- HfO2-SiO2-Nb2O5 glass (molar ratio 63.4:27.3:9.3): r²SCAN+rVV10 (remark: a learned potential made the glass; this method failed its lab check; its conductivities tend to be low) Allen-Feldman thermal conductivity at 300 K 0.688 W/(m K), thermal diffusivity at 300 K 0.307 mm²/s
- Se46Te24Sb23Ge7 glass: r²SCAN+rVV10 (remark: a learned potential made the glass; this method failed its lab check; its conductivities tend to be low) Allen-Feldman thermal conductivity at 300 K 0.148 W/(m K), thermal diffusivity at 300 K 0.117 mm²/s
- Si0.14C0.65H0.21 glass (1.864 g/cm3): r²SCAN+rVV10 (remark: a learned potential made the glass; this method failed its lab check; its conductivities tend to be low) Allen-Feldman thermal conductivity at 300 K 0.858 W/(m K), thermal diffusivity at 300 K 0.534 mm²/s
- amorphous Si oxynitride with 20% N: r²SCAN+rVV10 (remark: a learned potential made the glass; this method failed its lab check; its conductivities tend to be low) Allen-Feldman thermal conductivity at 300 K 0.987 W/(m K), thermal diffusivity at 300 K 0.545 mm²/s
- ZnO-Ga2O3-In2O3-ZrO2 glass (molar ratio 40.3:19.5:14.8:25.5): r²SCAN+rVV10 (remark: a learned potential made the glass; this method failed its lab check; its conductivities tend to be low) Allen-Feldman thermal conductivity at 300 K 0.838 W/(m K), thermal diffusivity at 300 K 0.331 mm²/s
- Al2O3-doped TiO2 glass (9.3 mol% Al2O3): r²SCAN+rVV10 (remark: a learned potential made the glass; this method failed its lab check; its conductivities tend to be low) Allen-Feldman thermal conductivity at 300 K 1.26 W/(m K), thermal diffusivity at 300 K 0.477 mm²/s
- Ta2O5-Y2O3-HfO2 glass (molar ratio 52.3:27.9:19.8): r²SCAN+rVV10 (remark: a learned potential made the glass; this method failed its lab check; its conductivities tend to be low) Allen-Feldman thermal conductivity at 300 K 0.787 W/(m K), thermal diffusivity at 300 K 0.335 mm²/s
- amorphous Ge17Sb11Te72: r²SCAN+rVV10 (remark: a learned potential made the glass; this method failed its lab check; its conductivities tend to be low) Allen-Feldman thermal conductivity at 300 K 0.132 W/(m K), thermal diffusivity at 300 K 0.115 mm²/s
- Si0.82H0.18 glass (2.229 g/cm3): r²SCAN+rVV10 (remark: a learned potential made the glass; this method failed its lab check; its conductivities tend to be low) Allen-Feldman thermal conductivity at 300 K 0.646 W/(m K), thermal diffusivity at 300 K 0.373 mm²/s
- Al2O3-doped HfO2 glass (9.9 mol% Al2O3): r²SCAN+rVV10 (remark: a learned potential made the glass; this method failed its lab check; its conductivities tend to be low) Allen-Feldman thermal conductivity at 300 K 0.865 W/(m K), thermal diffusivity at 300 K 0.338 mm²/s
- Se62Si38 glass: r²SCAN+rVV10 (remark: a learned potential made the glass; this method failed its lab check; its conductivities tend to be low) Allen-Feldman thermal conductivity at 300 K 0.174 W/(m K), thermal diffusivity at 300 K 0.148 mm²/s
- Ta2O5-WO3 glass (27.6 mol% WO3, balance Ta2O5): r²SCAN+rVV10 (remark: a learned potential made the glass; this method failed its lab check; its conductivities tend to be low) Allen-Feldman thermal conductivity at 300 K 0.602 W/(m K), thermal diffusivity at 300 K 0.296 mm²/s
- Al2O3-Y2O3 glass (40 mol% Y2O3, balance Al2O3): r²SCAN+rVV10 (remark: a learned potential made the glass; this method failed its lab check; its conductivities tend to be low) Allen-Feldman thermal conductivity at 300 K 1.00 W/(m K), thermal diffusivity at 300 K 0.427 mm²/s
- amorphous Ta87La7Hf6 oxide: r²SCAN+rVV10 (remark: a learned potential made the glass; this method failed its lab check; its conductivities tend to be low) Allen-Feldman thermal conductivity at 300 K 0.675 W/(m K), thermal diffusivity at 300 K 0.302 mm²/s
- amorphous Zr65Ti22Bi13 oxide: r²SCAN+rVV10 (remark: a learned potential made the glass; this method failed its lab check; its conductivities tend to be low) Allen-Feldman thermal conductivity at 300 K 0.961 W/(m K), thermal diffusivity at 300 K 0.385 mm²/s
- Ta2O5-GeO2-TiO2 glass (molar ratio 37:35.6:27.4): r²SCAN+rVV10 (remark: a learned potential made the glass; this method failed its lab check; its conductivities tend to be low) Allen-Feldman thermal conductivity at 300 K 0.702 W/(m K), thermal diffusivity at 300 K 0.316 mm²/s